cubic HgAl2 (space group Fm-3m, no. 225); DFT-HSE06 (remark: without LO-TO splitting); top optical phonon: 226 cm⁻¹